Zn4S2SeTe (space group Pm, No. 6) / evGW0@r2SCAN / calculated smallest direct gap 2.060 eV